* threefold-coordinated Ga atom with one dangling bond and three N neighbours, near the interface between SiO2 and the polar faces of Al0.25Ga0.75N, 0.6 Å into the Al0.25Ga0.75N from interface 1, the metal face, (0001), of Al0.25Ga0.75N against SiO2, total charge 0, reaction: among the atoms of Ga• + HF, a step that breaks F-H and forms Al-F and O-H: DFT-HSE06 (remark: one path at one site in one model; an end point may not be fully relaxed; the start is hardly a minimum; the path dips below its end; not checked against measurements) ΔE_rxn -1.03 eV
* O vacancy near the interface of SiO2 on the polar faces of 4H-SiC, 0.4 Å into the amorphous SiO2 from interface 2, the C face, (000-1), of 4H-SiC against SiO2, total charge 0, reaction: Si-C + NH3 → Si-NH2 + H-C: HISS (remark: one path at one site in one model; not checked against measurements) ΔE_rxn -1.08 eV
* missing O atom near the interface of amorphous HfO2 with amorphous SiO2, atomistic model 2, 0.3 Å into the amorphous HfO2 from interface 1, total charge 0, reaction: the O vacancy + H2 → 2 H on its cations: RPBE (remark: one path at one site in one model; the H2 is bound to the site; may include a change elsewhere in the stack; the start was held apart, and is no minimum; not checked against measurements) ΔE_rxn -1.00 eV
* V_O near the interfaces of SiO2 on polar-terminated GaN, 1.2 Å into the amorphous SiO2 from interface 1, the Ga face, (0001), of GaN against SiO2, total charge 0, reaction: the O vacancy + H2 → 2 H on its cations: DFT-r2SCAN (remark: one path at one site in one model; not checked against measurements) ΔE_rxn -0.88 eV
* a Ge dangling bond (backed by three O) near the interface of GeO2 on Ge(001), 3.7 Å into the amorphous GeO2 from interface 2, total charge 0, reaction: Ge-H + NH3 → Ge-NH2 + H2: r2SCAN+rVV10 (remark: one path at one site in one model; the bonds that change differ from those named; the products have a lower arrangement; not checked against measurements) ΔE_rxn 0.28 eV
* •Ga≡N3 defect near the Al2SiO5/GaN(0001) interface, 0.9 Å into the GaN from interface 1, the Ga face, (0001), of GaN against Al2SiO5, total charge 0, reaction: among the atoms of Ga• + H2, a step that breaks H-H and forms Ga-H: r2SCAN+rVV10 (remark: one path at one site in one model; the end was held apart, and is no minimum; not checked against measurements) ΔE_rxn 0.42 eV
* a Si dangling bond (backed by two O and one Si) near the interface of SiO2 on Si(110), 1.4 Å into the amorphous SiO2 from interface 1, total charge 0, reaction: Si-F + H2O → Si-OH + HF: HISS (remark: one path at one site in one model; the products have a lower arrangement; not checked against measurements) ΔE_rxn 1.07 eV
* dangling orbital on arsenic back-bonded to one In and two Ga atoms close to where Al2O3 meets the In0.5Ga0.5As(110) surface, 1.0 Å into the In0.5Ga0.5As from interface 1, the upper (110) face of In0.5Ga0.5As against Al2O3, total charge 0, reaction: As• + H2O → As-OH + H: HISS (remark: one path at one site in one model; the released atom ends up bonded, not free; an end point may not be fully relaxed; the path dips below its start; not checked against measurements) ΔE_rxn 1.26 eV
* Ge DB with Ge_2O backbonding near the Al2O3/Ge(001) interface, 0.3 Å into the Ge from interface 2, the lower (001) face of Ge against Al2O3, total charge 0, reaction: Ge-H + H′2 → Ge-H′ + HH′: RPBE (remark: one path at one site in one model; not checked against measurements) ΔE_rxn 0.00 eV